Computed values

The initial uptake of bis(ethylcyclopentadienyl)ruthenium after the inhibitor (dimethylamino)trimethylsilane (100 Pa; a layer with a one-molecule gap in each cell wherever it stays, which leaves SiOCH with none) on Ru(0001), with a full layer of H in fcc hollows versus methylated amorphous SiO2 (a model of SiOCH), with 2.8 Si-CH3 and 1.4 OH per nm² (precursor pressure of 10 Pa) was studied in transition-state theory on rev-vdW-DF2//r²SCAN+rVV10 (no better than guessing on published processes) (remark: this method missed its lab check on sticking probabilities; first steps on ideal surfaces, not a film's selectivity; one patch of a glass that a learned potential made; the limits are for a further step that takes 1 s or no time; the slab may have a lower form; this approach missed its lab check on selectivity; uptake on H-covered Ru may be too high; uptake on SiOCH may be too high), where its lower limit of log10 of the uptake rate on H-covered Ru over that on SiOCH (150 °C) equals 4.0 and its upper limit of log10 of the uptake rate on H-covered Ru over that on SiOCH (150 °C) equals 7.0.